According to HSE06 at r2SCAN's lattice, the F_O-H_i complex in wurtzite BeO (q = -2, point group Cs) has an average distance between the defect H and its 2 neighbouring Be atoms in a supercell of 104 lattice sites sampled at a single k-point of 1.409 Å and a length of the shortest F–Be bond at the defect center in a supercell of 104 lattice sites with single-k-point sampling of 1.461 Å.